Simulation summary

Crystal  Method  Remark  Bond strength as the dissociation enthalpy at T = 298 K [kJ mol⁻¹]
the gas-phase reaction TeMeBr → TeMe + Br  CCSD(T)//PBE0-D3(BJ)  spin-orbit coupling is treated only roughly  208.1